Computed values

Si dangling bond (backed by three C) with B in place of the Si near the interface of SiO2 on the polar faces of 4H-SiC (model 3), 0.7 Å into the 4H-SiC from interface 1, the Si face, (0001), of 4H-SiC against SiO2 by HSE (remark: one site in one model; shallow levels aren't counted) → stable charge state at the VBM of 4H-SiC 0.00 e, stable charge state for EF at the 4H-SiC conduction band minimum -1 e